Computed values

Within HISS, the oxygen-vacancy–nitrogen complex near the interface of a-Al2O3-capped β-Ga2O3(-201) (1.1 Å into the a-Al2O3 from interface 1) (remark: one site in one model; not checked against measurements) is found to have an Eb(N) at constant q = +1 (vs. free N atom, Eb > 0 means bound) of 5.01 eV, an Eb(N) at constant q = 0 (vs. free N atom, Eb > 0 means bound) of 6.71 eV and a binding energy (positive if bound) relative to a free N atom (Fermi level at the CBM of β-Ga2O3) of 8.22 eV. an O vacancy plus N close to the interface between Al2O3 and the (0001) face of Al0.25Ga0.75N (interface 1, Al0.25Ga0.75N (0001) (Ga face)/amorphous Al2O3, d = 0.8 Å into the Al2O3) was studied in HISS (remark: one site in one model; not checked against measurements), where its Eb(N) at constant q = +1 (vs. free N atom, Eb > 0 means bound) equals 3.98 eV, its Eb(N) at constant q = 0 (vs. free N atom, Eb > 0 means bound) equals 5.22 eV and its N removal energy referenced to the free atom at EF = Ev + Eg of Al0.25Ga0.75N (positive if bound) equals 6.82 eV. (V_S + N) near the interface of monolayer MoS2 with an overlying amorphous SiO2 film (1.5 Å from interface 1, on the MoS2 monolayer side) was studied in HISS (remark: one site in one model; a broken-symmetry spin state; not checked against measurements), where its Eb(N) at constant q = -1 (vs. free N atom, Eb > 0 means bound) equals 5.79 eV.